Co₃FeB₄ in No. 8 / r2SCAN (remark: doubtful) / energy of mixing from FeB and CoB in the Cmcm structure: 21.78 meV/atom